DFT results

Crystal & Symmetry & Functional & Result \\
\hline
K3Cr3TaSe8 & R-3m & r²SCAN+rVV10 & partial DOS of Cr 3d states at EF per eV and Cr atom 0.17; partial DOS of Ta 5d states at EF per eV and Ta atom 1.30; partial DOS of Se 4p states at EF per eV and Se atom 0.057 \\
NbSbO5 & C2/c & r2SCAN & 2p orbital population per O atom (occupied states) 4.9; O 2p-band center vs. VBM (occupied states) -2.82 eV \\